Calculated properties

crystal; symmetry; system; method; remark; energy of formation [eV]
Ca₂PtPdSn₄; Amm2; neutral V_Pt defect, supercell size: 32 atoms, reference: pure elements; r2SCAN meta-GGA; -; 2.13
LaRh₂P₂; P3₂21; neutral Pᵢ defect, supercell size: 30 atoms, reference: pure elements; SevenNet-0 (machine-learned potential); -; 1.06
NbCoNiAl; F-43m; neutral Nb vacancy, 32-atom cell, from the pure elements; DFT (PBEsol); -; 1.33
Rb₄Fe₂S₅; P-1; neutral V_Rb defect (next to 6 S), supercell size: 44 atoms, reference: pure elements; WC; "not the ground state; doubtful: it includes the strain energy of another functional's geometry"; 2.46
BaSnNb₂O₈; P-1; neutral V_O defect (site 1 of 3), supercell size: 36 atoms, reference: pure elements; DFT (PBEsol); -; 4.09
Au₄In₃Sn₂Sb; P3m1; neutral V_Au defect (next to 1 Au, 4 In and 3 Sn), supercell size: 30 atoms, reference: pure elements; DFT (PBEsol); -; 0.98
RbMg₄Sb₃; R-3m; neutral V_Mg defect (4-fold site), supercell size: 32 atoms, reference: pure elements; r2SCAN meta-GGA; -; 2.00
SnPt2S4Se2; P3m1; neutral S vacancy (site 2 of 4), 36-atom cell, from the pure elements; rVV10; -; 1.90
MgHg₄Zn₃S₈; P3m1; neutral Zn_Hg defect (site 2 of 4), supercell size: 48 atoms, reference: pure elements; r2SCAN meta-GGA; -; -1.63
Ti₁₀VSb₅; C2; neutral vanadium-on-Sb antisite (next to 10 Ti), supercell size: 32 atoms, reference: pure elements; N12; doubtful: it includes the strain energy of another functional's geometry; 2.92
Sc₃InAl₂N₆; C2/m; neutral V_N defect (next to 3 Al and 3 Sc), supercell size: 36 atoms, reference: pure elements; DFT-LDA; doubtful: it includes the strain energy of another functional's geometry; 4.37
TiTaIr₂Co₄; Pmm2; neutral Ir_Ti defect, supercell size: 32 atoms, reference: pure elements; DFT (PBEsol); -; 2.64